orthorhombic Ta5Cr (#65), neutral V_Ta (site 1 of 3), Ta-rich case, periodic cell with 24 atoms by DFT-PBEsol → E_f 3.87 eV
tetragonal Ta4BP (#97) by DFT-r2SCAN → calculated VBM–CBM gap 0.00 eV